First-principles data

Q: What does DFT (r2SCAN) give for hexagonal Ho3MgBi5 in P63/mcm?
A: The bulk modulus K is 60 GPa.

Q: What does r2SCAN+rVV10 give for SrPb4Te5 in I4/mmm?
A: The bulk modulus K is 43 GPa.

Q: What does DFT (r2SCAN) give for hexagonal YNbB4 in P6/mmm?
A: The bulk modulus K is 225 GPa.

Q: What does DFT (r2SCAN) give for rhombohedral BeHfO3 in R-3c?
A: The bulk modulus K is 222 GPa.